Computed values

Cu2 Ir1 Ti1 [Pmm2, #25]
functional: DFT (LDA)
density of states within about 0.2 eV of the Fermi level: 0.558 states/eV per atom
mean Fermi velocity: 3.420 10⁵ m/s

Cu1 Ta2 [P2$_{1}$/m, #11]
functional: rev-vdW-DF2
computed band gap: 0.00 eV

Ag3 Br4 Cu1 [P$\bar{4}$3m, #215]
functional: PET-OMat-S (machine-learned potential)
bulk modulus: 32 GPa

Au2 In1 Pd1 [I$\bar{4}$m2, #119]
functional: LDA (VWN)
remark: doubtful: it includes the strain energy of another functional's geometry
energy relative to the P4/mmm structure: 10.62 meV/atom

Cd1 Mn2 O6 Sn1 [R3, #146]
functional: DFT-r2SCAN
net magnetic moment: 0.80 μB/atom

Cu1 Nb4 [C2/m, #12]
functional: DFT-HSE06
density of states within about 0.2 eV of the Fermi level: 0.768 states/eV per atom

O2 Sc4 Se1 Sn1 [P$\bar{6}$m2, #187]
functional: MACE-MPA-0 (machine-learned potential)
formation energy: -2.01 eV/atom

Be4 O7 S1 [F$\bar{4}$3m, #216]
functional: QSGW
computed smallest direct gap: 4.540 eV

Mg2C3 [C2/m], +1.5% biaxial strain in the (100) plane
functional: DFT (LDA)
lowest optical phonon at the zone centre (negative if imaginary): 221.9 cm⁻¹

YGaCO [R-3m], -4.5% uniaxial strain along [1-100]
functional: DFT-HSE06
computed band gap: 1.19 eV

Al1 In1 Te3 [Cc, #9]
functional: DFT (LDA)
remark: without LO-TO splitting
highest zone-center phonon frequency: 346 cm-1

Se1 Ti1 [Pnma, #62]
functional: r²SCAN+D3(BJ)-ATM+SOC
density of states within about 0.4 eV of the Fermi level: 0.559 states/eV per atom

Ga1 Ta1 Y1 [P4/nmm, #129]
functional: SevenNet-l3i5 (machine-learned potential)
formation energy: -0.25 eV/atom

I4 Li2 Mg1 [Cmmm, #65]
functional: DFT-r2SCAN
static dielectric constant: 12.1

Li2ZnBr4 [P-42m]
functional: DFT-PBEsol
elastic constant C13: 13.77 GPa
elastic constant C33: 21.06 GPa
elastic constant C44: 9.78 GPa
Poisson's ratio (Hill average): 0.319
longitudinal speed of sound in a polycrystal: 2.511 km/s
transverse speed of sound in a polycrystal: 1.294 km/s

C1 Ni1 Pt1 Y2 [P4/mmm, #123]
functional: DFT-HSE06
volume: 17.6 Å³/atom